Calculated properties

formula; space group; system; functional; remark; result; measured
ordered Sn0.4Ge0.6Se0.4Te0.6; Cm, No. 8; -; SevenNet-0 (machine-learned potential); without LO-TO splitting; top optical phonon 168 cm-1; -
MoAsP; Cm; -; DFT (PBEsol); -; "density of states within about 0.4 eV of the Fermi level 0.326 states/eV per atom; energy of mixing from MoP2 and MoAs2 in the C2/m structure 24.32 meV/atom"; -
α-nickel sulphide; P63/mmc, No. 194; (10-10) slab, 9.0 Å thick; DFT-LDA; -; density of states within about 0.2 eV of the Fermi level 0.701 states/eV per atom; -
Mo2Pt4NiSi5; Pm, No. 6; Ge substituting for Si (site 5 of 5), 1 of 10 replaced; r2SCAN meta-GGA; -; substitution energy 0.47 eV; -
C40 niobium disilicide; P6222, No. 180; -; PET-MAD-S 1.6 (machine-learned potential); -; energy of formation -0.53 eV/atom; formation enthalpy -32.1 kcal/mol (298 K)
HfVN2; P-6m2, No. 187; (11-20) slab, 8.9 Å thick; DFT-LDA; -; "density of states within about 0.2 eV of the Fermi level 0.643 states/eV per atom; spin polarisation near the Fermi level 23.59 %; largest spin moment on one atom 1.380 μB"; -
double perovskite Ba2ScNbO6; -; La substituting for Sc, 1 of 4 replaced; HSE06 hybrid DFT; -; "calculated widest gap near the Fermi level 4.148 eV; calculated gap between filled and empty levels 4.148 eV"; -
CaFCl; P4/nmm, No. 129; neutral native Cl interstitial, (001) biaxial strain ε = +0.75%, 24-atom cell, relative to the pure elements; r2SCAN meta-GGA; doubtful: it includes the strain energy of another functional's geometry; defect formation energy 4.55 eV; -